Computed values

Within LAK on r2SCAN geometries, an O atom (bonded to 1 In and 3 Zn at 1.98 to 2.18 Å) in non-crystalline In–Ga–Zn oxide with [In]:[Ga]:[Zn] = 1:3:6 (defect-free, melt-quenched sample 8) (remark: such values missed their lab check; a learned potential made the glass) is found to have a ¹⁷O quadrupole coupling constant (C_Q) of 4.67 MHz.